Simulation summary

PBE gives Al2AsSb (space group P3m1, trigonal) (-1% uniaxial strain parallel to [0001]) a calculated minimum direct band gap of 0.260 eV.
HSE06@PBE gives chalcopyrite silver aluminum telluride (ε_biax = +1.6% in the (001) plane, all other strains zero) a calculated minimum direct band gap of 1.727 eV. When unstrained AgAlTe2 (chalcopyrite, I-42d) is measured, the band gap is 2.27 eV (direct).
GW (G0W0 from LDA) gives CuLiO2 (space group C2/m, monoclinic) (under 2.5 GPa pressure) a calculated minimum direct band gap of 2.015 eV.
PBEsol gives KO6ScZr2 (space group Amm2, orthorhombic) (under 8 GPa pressure) a calculated minimum direct band gap of 3.873 eV.
PBE+D3 gives AlGaN2 (space group P3m1, trigonal) a calculated minimum direct band gap of 2.740 eV.
LDA predicts that SSeZn2 (space group P3m1, trigonal) (+0.8% (0001) biaxial strain) has a calculated minimum direct band gap of 1.508 eV.
r2SCAN predicts that PbS2Zn (space group P3m1, trigonal) has a calculated minimum direct band gap of 1.735 eV.
PBE gives AsBrCaCd (space group Pmm2, orthorhombic) (under 1 GPa pressure) a calculated minimum direct band gap of 1.512 eV.